1. Ta$_{2}$V$_{3}$Si(10-10) surface (space group P6$_{3}$/mmc), thickness t = 12.7 Å: DFT (PBEsol) density of states within about 0.2 eV of the Fermi energy 1.047 states/eV per atom
2. IrCoGeSi (space group P2$_{1}$): DFT (PBEsol) (remark: doubtful) density of states within about 0.2 eV of the Fermi energy 0.256 states/eV per atom
3. RhCo(11-20) surface (space group R-3m), thickness t = 5.3 Å: AM05 density of states within about 0.2 eV of the Fermi energy 1.420 states/eV per atom, DOS spin polarization near E$_{F}$ -36.53 %, maximum site-projected spin moment 2.058 Bohr magnetons
4. molybdenum, (001) thin film, thickness of about 11 Å, with substitution of the outermost Mo by W: DFT (PBEsol) density of states within about 0.2 eV of the Fermi energy 0.938 states/eV per atom
5. Co$_{3}$NiCu (space group Imm2): DFT (PBE) density of states within about 0.2 eV of the Fermi energy 1.057 states/eV per atom, DOS spin polarization near E$_{F}$ -69.61 %, maximum site-projected spin moment 1.688 Bohr magnetons
6. ε-dititanium nitride(001) surface, thickness t = 4.5 Å: DFT (PBEsol) density of states within about 0.2 eV of the Fermi energy 1.093 states/eV per atom
7. WSiC$_{2}$ (space group Pmn2$_{1}$): r2SCAN meta-GGA density of states within about 0.2 eV of the Fermi energy 0.440 states/eV per atom
8. ordered Al$_{0.5}$Ga$_{0.5}$As(110) surface (space group P4/mmm), thickness t = 13.4 Å: PBE+D3(BJ) density of states within about 0.2 eV of the Fermi energy 0.598 states/eV per atom
9. TaSTe (space group R3m), 2D sheet, layer number N = 1: DFT-LDA density of states within about 0.2 eV of the Fermi energy 1.012 states/eV per atom
10. cubic zirconium nitride(001) surface, thickness t = 9.1 Å: optB88-vdW density of states within about 0.2 eV of the Fermi energy 0.488 states/eV per atom
11. TiTaSiGe(100) surface (space group Pmn2$_{1}$), thickness t = 5.2 Å: DFT (PBE) density of states within about 0.2 eV of the Fermi energy 0.902 states/eV per atom
12. NbW$_{2}$S$_{6}$ (space group Cm), 2D sheet, thickness of 2 layers: rVV10 density of states within about 0.2 eV of the Fermi energy 0.357 states/eV per atom
13. TiTaC$_{2}$(110) surface (space group P4/mmm), thickness t = 6.6 Å: DFT (PBE) density of states within about 0.2 eV of the Fermi energy 0.266 states/eV per atom
14. Ti$_{2}$CuAl(110) surface (space group Pmmm), thickness t = 9.2 Å: WC density of states within about 0.2 eV of the Fermi energy 1.132 states/eV per atom
15. SrAuSi3 (space group I4mm), (100) surface, 8.8 Å film: DFT-LDA (remark: doubtful) density of states within about 0.2 eV of the Fermi energy 0.283 states/eV per atom
16. HfCr$_{2}$(10-10) surface (space group P6$_{3}$/mmc), thickness t = 8.6 Å: r2SCAN+rVV10 density of states within about 0.2 eV of the Fermi energy 1.037 states/eV per atom